{"compound": "Os2CaB2", "space_group": "Fddd, orthorhombic", "method": "DFT (r2SCAN)", "net magnetic moment μ [μB/atom]": 0.00}